Calculated properties

Formula	System	Theory	Remark	⁷⁵As nuclear quadrupole coupling constant [MHz]	net spin within the atom's Voronoi cell [electrons]
GaAs	W_Ga center, charge 0, spin 1/2, about D2d symmetry, nucleus: As with 4 Ga at 2.45 to 2.46 Å, 6.17 Å from the atom with the most spin, mean of 4 alike	DD-PBE0 on HSE06 geometries	the ground state is unsure	6.30	0.005